At the r2SCAN+rVV10 level, a single adatom of Al at a step of type A (square microfacet) on Zn(0001) (remark: the adatom is metastable, as it's lower once it enters or rearranges the surface) shows a first-neighbor distance to Zn at the foot of the step of 2.55 Å, a Bader charge at the step's foot of 0.72 e and a Hirshfeld spin moment, absolute value, at the step's foot of 0.00 μB.